Compound, Symmetry, Case, Theory, E_vac − E_CBM [eV], expt.
SrLaBi2S6, P21/c, "(010) surface, ending in S over S (out of BiS), Bi (out of BiS) and S, from the bulk band edges", r2SCAN+rVV10, 3.97, -
potassium hexafluorogermanate (K₂GeF₆), #164, "(011̄1)-oriented surface, terminated by 2 F over F, from the bulk band edges", hybrid DFT (HSE06), 1.91, -
Cu2GaAlTe4, I-4, "(101) surface, ending in Te over Al, from the bulk band edges", r2SCAN+rVV10, 3.95, -
GeNTe(001), #12, "terminated by N over N, from the bulk band edges", hybrid DFT (HSE06), 3.38, -
LuCuS2, P3m1, "(20-21) surface, ending in S over Cu, from the bulk band edges", DFT (r2SCAN), 3.86, -
Ca₃SiN₃F(021), #15, "terminated by half a plane of Ca₂N₂ over Ca, from the bulk band edges", DFT (r2SCAN), 0.06, -
MgB₂C₂(010), #58, "terminated by half a plane of Mg over BC, from the bulk band edges", DFT (r2SCAN), 0.83, -
MgHg₃Se₄(210), #215, "terminated by half a plane of Hg over half a plane of Se, Mg (out of MgHg) and 2 Se, from the bulk band edges", hybrid DFT (HSE06), 5.06, -
Ba3(AsO4)2, R-3m, "(0001) surface, ending in Ba over 3 O, from the bulk band edges", DFT (r2SCAN), -0.29, -
Lu2SiO5, P21/c, "(10-1) surface, ending in O over O, O and Lu, from the bulk band edges", hybrid DFT (HSE06), 1.43, -
Ca₄MgSe₅(101̄10), #166, "terminated by Ca₄MgSe₅ over Ca₄MgSe₅, from the bulk band edges", hybrid DFT (HSE06), 2.18, -
Ba₅Ru₂O₁₀(101̄0), #194, "terminated by half a plane of Ba₄O₂ over 2 O, from the bulk band edges", DFT (r2SCAN), 1.96, -
C₄H₁₂N₂O₁₀P₂V₂(011), #14, "terminated by O over H, from the bulk band edges", hybrid DFT (HSE06), 2.87, -
Cu₂MgSiTe₃S(110), #8, "terminated by half a plane of Mg over Te, from the bulk band edges", hybrid DFT (HSE06), 4.07, -
TiSi₂O₆(100), #15, "terminated by half a plane of O over Si, half a plane of O and O, from the bulk band edges", hybrid DFT (HSE06), 4.15, -
hexagonal GST-147(0001), -, "terminated by Te over Sb, Te and Ge, from the bulk band edges", r2SCAN+rVV10, 4.25, -
magnesium tungstate (MgWO₄), #13, "(111̄)-oriented surface, terminated by O over O and MgWO₂, from the bulk band edges", DFT (r2SCAN), 4.76, -
HgIn₄P₄S(011̄20), #160, "terminated by In₄P₄S over Hg, from the bulk band edges", hybrid DFT (HSE06), 4.63, -
C12H8Cl2CoN4S2, P-1, "(110) surface, ending in half a plane of H over H, from the bulk band edges", hybrid DFT (HSE06), 2.77, -
huntite-type YSc₃(BO₃)₄(011̄2), -, "terminated by half a plane of O over ScBO (out of YScB₂O₂), half a plane of O and O, from the bulk band edges", hybrid DFT (HSE06), 1.21, -
Zr2SeS3, Pmn21, "(001) surface, ending in Se over S, from the bulk band edges", r2SCAN+rVV10, 5.41, -
HP-clinoenstatite magnesium metasilicate(010), -, "terminated by MgO₂ over MgSi₂O₂, from the bulk band edges", DFT (r2SCAN), 1.80, -
linnaeite (tricobalt tetrasulfide), -, "(311)-oriented surface, terminated by Co over 3 S, from the bulk band edges", DFT (r2SCAN), 5.03, -
CaZnO₂(010), #33, "terminated by O over CaZn, O and CaZnO, from the bulk band edges", hybrid DFT (HSE06), 1.81, -
thallium(III) fluoride (TlF₃), #62, "(100)-oriented surface, terminated by F over 2 F, Tl and F, from the bulk band edges", hybrid DFT (HSE06), 8.58, -
chalcopyrite-type silver iron sulfide(101), -, "terminated by half a plane of S over Fe, from the bulk band edges", hybrid DFT (HSE06), 4.94, -
scheelite-type sodium perrhenate(001), -, "terminated by 2 O over NaRe, from the bulk band edges", hybrid DFT (HSE06), 4.06, -
Sr2LaSbO6, P21/c, "(10-1) surface, ending in O over O and O, from the bulk band edges", hybrid DFT (HSE06), 0.85, -
Rh2O3(II)-type iron(III) oxide(001), -, "terminated by half a plane of O over O and Fe, from the bulk band edges", hybrid DFT (HSE06), 4.57, "Fe2O3 (α, R-3c): electron affinity 4.5 eV"
Na2ZrGe2O7, P-1, "(1-10) surface, ending in O over O, from the bulk band edges", DFT (r2SCAN), 1.89, -
cubic double perovskite strontium aluminum tantalate(100), -, "terminated by AlTaO₄ over Sr₂O₂, from the bulk band edges", DFT (r2SCAN), 2.13, -
La₅MnOs₃O₁₆(010), #2, "terminated by O over O, O, La, LaOs, La, O, O, 2 O, O, 2 O and Os, from the bulk band edges", hybrid DFT (HSE06), 2.85, -